Computed values

Task: estimate the HSE06 + Boltzmann transport with a constant mean free path result for InNbS2 (P-6m2) (r2SCAN structure) (remark: not checked against measurements).
Answer: orbital contribution to the transverse MR ratio (3-axis avg., B·λ = 100 T·nm) 1.4 %, orbital contribution to the transverse MR ratio (3-axis avg., B·λ = 1000 T·nm) 39 %, orbital Δρ$_∥$/ρ$_0$ averaged over three axes at Bℓ = 100 T·nm 0.41 % and orbital Δρ$_∥$/ρ$_0$ averaged over three axes at Bℓ = 1000 T·nm 8.0 %

Task: estimate the ωB97M-V//ωB97X-D3(BJ) result for the reaction MoSCl$_2$⁺(g) → MoSCl⁺(g) + Cl(g) (remark: not checked against measurements).
Answer: energy change on dissociation at 0 K 3.54 eV

Q: What does PBEsol give for polar orthorhombic (Pca21) HfO2 with Y on 6.25% of the cation sites, Sc on 6.25% of the cation sites and compensating vacancies on 3.12% of the O sites (stress-free, one quasi-random Hf28Y2Sc2O62 cell, single domain, axis 1 the long one and 3 along the polarization as counted from fluorite) (remark: not checked against measurements)?
A: The C$_{11}$ is 360 GPa, the C$_{22}$ is 369 GPa, the C$_{33}$ is 377 GPa, the C$_{23}$ is 128 GPa, the C$_{13}$ is 119 GPa and the C$_{12}$ is 145 GPa.

Q: What does r2SCAN give for an O atom (bonded to 1 In and 2 Ga; 3.10 Å from the defect) at an O vacancy holding two H (charge 0; as two H on metals; the missing O was bonded to 1 In and 2 Ga; nearest metals Ga at 1.8 Å, In at 2.1 Å, Ga at 2.9 Å, Ga at 3.0 Å and Ga at 3.3 Å) in amorphous In-Ga mixed oxide with a molar In-to-Ga ratio of 1:1 (remark: such values missed their lab check; a learned potential made the glass; includes a lasting rearrangement of the glass)?
A: The ¹⁷O QCC (C_Q) is 5.69 MHz and the EFG tensor asymmetry is 0.55.

Task: estimate the PBEsol on r2SCAN+rVV10 geometries result for a short-circuited Ru(0001)/Hf$_{0.5}$Zr$_{0.5}$O$_2$(111)/Ru(0001) capacitor with a polar Pca2_1 film (6 cation planes thick, ordered alloy, hcp Ru strained to fit the film, abrupt single-domain model, polarization counted from cubic fluorite, with Y in place of all the outermost cations and 1/2 O removed for each outermost cation at its top interface, polarized toward the top interface) (remark: the same calculation in HSE06 missed its lab check).
Answer: Schottky barrier for electrons Φ$_{Bn}$ (P away from the contact) 1.51 eV, φ$_{Bn}$ at the interface where P points from the film into the electrode 1.78 eV, φ$_{Bp}$ at the interface where P points from the electrode into the film 2.45 eV and hole Schottky barrier height with polarization pointing toward the interface 2.18 eV

Q: What does HSE06-D3(BJ)//r2SCAN+rVV10 give for an inhibitor layer of FC6H4NH2 (bound by FC6H4NH2 + OH* → C6H5NF* + H2O) on amorphous Al2O3 with 7.2 OH per nm² (1.11 nm² cell) (remark: r2SCAN+rVV10 missed its lab check on layers' densities and losses; one patch of a glass that a learned potential made; the full layer is unfavourable at 200 °C and 100 Pa; the slab has a lower form)?
A: The saturation coverage θ$_{sat}$ (filled until no sites remain or further molecules gain over 0.5 eV less than the first) is 3.6 molecules per nm².

Task: estimate the transition-state theory on rev-vdW-DF2//r2SCAN+rVV10 result for the reaction CCTBA → Co2(CO)5(C6H10)* + CO (CCTBA = dicobalt hexacarbonyl tert-butylacetylene) on amorphous SiO$_2$ surface with an OH density of 4.1 nm⁻² (supercell area 1.45 nm², p$_{gas}$ = 10 Pa) (remark: this method missed its lab check on sticking probabilities; a lower path may exist; one patch of a glass that a learned potential made; the saddle may be that of another motion; the slab has a lower form).
Answer: log10 of the site-normalised net rate (s⁻¹) at 150 °C, parallel reactions not considered -11.0, log10 of the site-normalised net rate (s⁻¹) at 250 °C, parallel reactions not considered -9.0, log10 of the site-normalised net rate (s⁻¹) at 350 °C, parallel reactions not considered -7.6 and log10 of the site-normalised net rate (s⁻¹) at 450 °C, parallel reactions not considered -6.6

Task: estimate the B2GP-PLYP-D3(BJ)//ωB97X-D3(BJ) result for the gas-phase dissociation ScCl2 → ScCl + Cl (remark: not checked against measurements; a ground state's spin is unsure).
Answer: D_0 4.96 eV

Task: estimate the HSE06 + Boltzmann transport with a constant mean free path result for TlSr2CaCu2O7 (P4/mmm) (r2SCAN structure) (remark: the same calculation in r2SCAN missed its lab check; a component's sign depends on the scattering that is assumed; so anisotropic that a polycrystal's value can lie far from the mean; numerically unsure, as it hardly conducts in one direction).
Answer: ordinary low-field Hall coefficient R$_H$ for B ∥ a at 295 K (negative for electrons) -25.2 ×10⁻¹⁰ m³/C, low-field ordinary R$_H$ (295 K, H ∥ c) -0.498 ×10⁻¹⁰ m³/C and direction-averaged ordinary low-field Hall coefficient R$_H$ at 295 K (negative for electrons) -17.0 ×10⁻¹⁰ m³/C

Q: What does r2SCAN+rVV10 give for polar Pca2₁ ZrO$_2$ with cation-site fractions of 3.12% Y and 3.12% Ta (zero stress, single Zr$_{30}$YTaO$_{64}$ SQS cell, homogeneous polarization switching with polar and spacer layers interchanged) (remark: this method missed its lab check; another path to the same state is lower; real films switch at far lower fields)?
A: The intrinsic coercive field from the maximum slope of the switching path, forward is 15.3 MV/cm and the intrinsic switching field from the maximum slope of the energy path, backward is 15.1 MV/cm.

Q: What does transition-state theory on r2SCAN+rVV10 give for the reaction Mg-O + H2O → Mg-OH + H-O of one molecule with one Mg-O bond in MgAl$_2$O$_4$ in non-crystalline form (single typical site, bond length 2.2 Å, first shell of target Mg: 5 O, of leaving O: 2 Al and 2 Mg, angles to the bond at O: 90°, 95°, 106°) (remark: not checked against measurements; a learned potential made the glass; other bonds change too; the search is unsure in glasses with a metal; no tunnelling or back reaction)?
A: The log10 of the first-order rate constant in s⁻¹ at 400 °C for a molecule adjacent to the bond is 11.1, the log10(r/s⁻¹) for the per-bond rate r at 400 °C and an equilibrium gas pressure of 1 bar is -4.9, the log10 of the first-order rate constant in s⁻¹ at 900 °C for a molecule adjacent to the bond is 12.0 and the log10(r/s⁻¹) for the per-bond rate r at 900 °C and an equilibrium gas pressure of 1 bar is -1.0.

Task: estimate the ωB97X-D3(BJ) result for gaseous TiO(OH)2 (name: dihydroxooxotitanium).
Answer: zero point energy (ZPE) 0.805 eV, harmonic frequency of the softest vibrational mode 57 cm⁻¹ and highest ν$_{harm}$ 3940 cm⁻¹

Q: What does transition-state theory on ωB97M-V//r2SCAN+rVV10 give for the reaction O-[C4H12NSi]* + Zr(NMe2)4 → O-Zr(NMe2)3* + [C4H12NSi]NMe2* (Zr(NMe2)4 = tetrakis(dimethylamido)zirconium) at a full inhibitor layer of bis(dimethylamino)dimethylsilane (bound by SiMe2(NMe2)2 + H* → SiC4H12N* + C2H7N; 2.3 per nm²), less one molecule per cell, on hydroxylated ZrO$_2$($\bar{1}$11) in the monoclinic phase, with 4.5 bridging OH/nm² (supercell area 1.33 nm², p$_{gas}$ = 10 Pa) (remark: not checked against measurements; an unconfirmed saddle; with estimated vibrations)?
A: The log10 of the rate constant from the adsorbed state in s⁻¹ at 250 °C is -26.5.

Task: estimate the PBEsol result for wurtzite GaN with Mg on 16.7% of the cation sites and Ti on 16.7% of the cation sites ((0001) film at 0% biaxial strain, one quasi-random Ga32Mg8Ti8N48 cell) (remark: not checked against measurements).
Answer: longitudinal sound velocity v$_{33}$^D 7.45 km s⁻¹

Task: estimate the r2SCAN+rVV10//rev-vdW-DF2 result for the reaction CCHCHCHCHC* → CCHCHCHCC* + H* on Si-terminated TiSi(210) (axes b < c < a) (remark: the same calculation in rev-vdW-DF2 missed its lab check).
Answer: barrier height from the adsorbed reactant to the transition state 1.43 eV

Q: What does PBEsol give for rock salt Ga0.75Sc0.25N with Gd on 2.08% of the cation sites (stress-free, one quasi-random Ga35Sc12GdN48 cell) (remark: not checked against measurements)?
A: The a lattice parameter is 4.312 Å.

Task: estimate the PBEsol result for Al randomly substituted for Nb in niobium trialuminide (Al$_3$Nb) (I4/mmm) (tetragonal D022, Nb-site defect fraction 25%, equivalent to 6.2 in every 100 lattice sites).
Answer: root-mean-square displacement of atoms from their ideal lattice positions 0.07 Å and largest principal strain against the perfect crystal at equal volume (in any cell, uncertain by up to 2 points) 2.1 %

Task: estimate the r2SCAN-D4/SMD//B3LYP-D4 with no outer waters result for the displacement of one H$_2$O from [In(H$_2$PO$_4$)(H$_2$O)$_5$]²⁺(aq) by H$_2$PO$_4$⁻(aq) to form [In(H$_2$PO$_4$)$_2$(H$_2$O)$_4$]⁺(aq) (ligand, in any protonation state: phosphate) (remark: the same calculation in ωB97M-V/SMD missed its lab check; the method's mean absolute error on like measurements is 8.8 log units).
Answer: decadic logarithm of the complexation constant at 25 °C 8.5

Task: estimate the a collision-limit estimate on PBE0-D3(BJ) result for the gas-phase reaction TiF4(NHMe2) → TiF4 + HNMe2 (remark: not checked against measurements).
Answer: upper-limit estimate of log10(k$_∞$ / s⁻¹) at T = 200 °C 8.4, upper-limit estimate of log10(k$_∞$ / s⁻¹) at T = 300 °C 10.1 and upper-limit estimate of log10(k$_∞$ / s⁻¹) at T = 400 °C 11.3

Q: What does rev-vdW-DF2//r2SCAN+rVV10 give for tricarbonyl(trimethylenemethane)ruthenium adsorbed on a full inhibitor layer of 1,2,4-triazole (bound by triazole → C2H2N3* + ½ H2; 5.6 per nm²), less one molecule per cell, on bare TiN(100) (1.78 nm² cell) (remark: not checked against measurements)?
A: The adsorption energy of the intact molecule, negative when bound is -0.72 eV.

Q: What does ωB97M-V/SMD//B3LYP-D4 give for the second intermediate in the aqueous cleavage of the Si-N bond of SiF3-NHSiH3 (a cluster model of silicon nitride) by HF with acetic acid (3 further explicit waters, etchant at 1 mol/L, its parts already together, associative path; at this point: adduct)?
A: The Si-N Wiberg bond order (bond to the leaving group) is 0.47, the IAO net charge q(Si) of the central atom is 2.06 e and the q$_{IAO}$(leaving N) is -0.96 e.

Q: What does r2SCAN+rVV10 give for the reaction Ru(dmbd)(CO)3 → C9H9O3Ru* + H* (by C-H scission; Ru(dmbd)(CO)3 = tricarbonyl(2,3-dimethylbutadiene)ruthenium) on OH-terminated wz-CoO(0001), 5.7 bridge-bonded OH per nm², a model for cobalt's native oxide (slab cell with a surface area of 1.40 nm²)?
A: The length of the new H-O bond in the product is 0.96 Å and the length of the new C-Co bond in the product is 2.06 Å.

Task: estimate the r2SCAN+rVV10//rev-vdW-DF2 result for WHBr on the (110) surface of tungsten (remark: the same calculation in rev-vdW-DF2 missed its lab check).
Answer: E$_f$ relative to W(s) and HBr(g) -1.85 eV

Task: estimate the PBE0-D3(BJ)//ωB97X-D3(BJ) result for the gas-phase protolysis Ru(C2H5)Cp(CO)2 + N2H4 → Ru(NH2NH)Cp(CO)2 + C2H6 (remark: the same calculation in ωB97M-V missed its lab check on transition metals' reaction enthalpies).
Answer: molar reaction enthalpy Δ$_r$H at T = 298 K 6.8 kJ mol⁻¹

Q: What does HISS give for oxygen vacancy with incorporated fluorine near the interface between amorphous SiO$_2$ and the amorphous InGaZnO$_4$ beneath it (d$_{int}$ = 1.2 Å (in a-InGaZnO$_4$, from interface #2)) (remark: one site in one model; not checked against measurements)?
A: The E$_{bind}$ of F (isolated-atom reference, positive = stable against loss of the atom), same charge +1 with and without the atom is 5.77 eV and the E$_b$(F) at E$_F$ = E$_C$ of a-InGaZnO$_4$ (vs. free F atom, E$_b$ > 0 means bound) is 4.51 eV.

Task: estimate the ωB97M-V//ωB97X-D3(BJ) result for the gas-phase dissociation ZrCp⁻ → Zr + Cp⁻ (remark: not checked against measurements; spin-contaminated; an atom's spin-orbit lowering may be too small).
Answer: energy change on dissociation at 0 K 2.85 eV

Q: What does transition-state theory with Eckart tunneling on r2SCAN-D4//ωB97X-D3(BJ) give for the gas-phase abstraction Co(tmeda)Cl2 + SiH3 → Co(tmeda)Cl + SiH3Cl (tmeda: tetramethylethylenediamine) (remark: not checked against measurements; in ωB97M-V at 300 °C it's limited by collisions, so only an upper bound; overstated, as the saddle lies below the reactants)?
A: The log₁₀ of the rate coefficient in cm³ molecule⁻¹ s⁻¹ at 100 °C in the high-pressure limit is -9.4, the log₁₀ of the rate coefficient in cm³ molecule⁻¹ s⁻¹ at 200 °C in the high-pressure limit is -9.3, the log₁₀ of the rate coefficient in cm³ molecule⁻¹ s⁻¹ at 300 °C in the high-pressure limit is -9.3 and the log₁₀ of the rate coefficient in cm³ molecule⁻¹ s⁻¹ at 400 °C in the high-pressure limit is -9.3.

Q: What does r2SCAN give for aluminum- and scandium-doped Pca2_1 ZrO$_2$ with the two dopants on 3.12% and 3.12% of the cation sites respectively and 1.56% of the O sites vacant for charge compensation (zero stress, single Zr$_{30}$AlScO$_{63}$ SQS cell, homogeneous polarization switching with polar and spacer layers interchanged) (remark: not checked against measurements)?
A: The barrier height for polarization switching is 35.3 meV per formula unit, the energy of the polarization-reversed state with respect to the starting state, for a fixed dopant arrangement is 21.6 meV per formula unit and the ½ΔP on switching, c-axis component is 45.2 μC/cm².

Q: What does r2SCAN+rVV10 give for the band of the O-H stretch of hydrogen-bonded OH bonded to two Sn (6 modes per cell) on hydroxylated rutile SnO2(110), with 4.7 terminal OH and 4.7 bridging OH per nm² (A$_{cell}$ = 1.3 nm²) (remark: not checked against measurements)?
A: The IR band intensity per simulation cell (electric field along the surface normal) is 250 km/mol.

Task: estimate the ωB97M-V/SMD//B3LYP-D4 with 12 explicit outer waters result for [Mo(OH)$_2$(H$_2$O)$_4$]⁺ in aqueous solution (octahedral coordination, spin quartet).
Answer: average net IAO charge on all outer waters combined 0.23 e

Q: What does HSE06 on r2SCAN+rVV10 geometries give for monoclinic (P21/c) Hf0.5Zr0.5O2 with uncompensated vacancies on 1.56% of the O sites (clamped to the polar phase's (111) plane at -2% biaxial strain, in its own lowest orientation, one quasi-random Hf16Zr16O63 cell) (remark: not checked against measurements; the monoclinic phase is strongly distorted)?
A: The calculated band gap E$_g$ (counting any defect levels) is 2.40 eV.

Q: What does r2SCAN give for the 9 non-hydroxyl O atoms (those within 4 Å of the defect) at interstitial H (charge -1; as a hydroxyl; nearest metals Zn at 2.5 Å, In at 2.8 Å, Ga at 2.9 Å, In at 2.9 Å and Ga at 3.5 Å) in InGaZnO$_4$ (amorphous, low density, 4.75 g/cm³) (remark: not checked against measurements; a learned potential made the glass; it may ionize in a larger cell; metals trap two of the electrons, and in HSE06 such forms are almost never as stable as charge +1; includes a lasting rearrangement of the glass; without the cell's charged background, about 0.2 eV higher per unit of positive charge)?
A: The mean initial-state ΔE$_B$(O 1s) relative to the same atoms with no defect is 0.01 eV.